Computed values

Within r2SCAN, C1 Gd1 Sn1 (No. 129) is found to have an incompressibility of 39 GPa.

Ag5Si (P-62m) was studied in PBEsol, where its c-axis resistivity–mean free path product equals 9.340 10⁻¹⁶ Ω m².

Mg2CdZnTe4 (Amm2) was studied in r2SCAN, where its E_f equals -0.8 eV atom⁻¹.

Within r2SCAN, Ag1 Ba1 Cd2 Si1 (No. 107) is found to have an electron-phonon resistivity at 300 K of 21 μΩ-cm.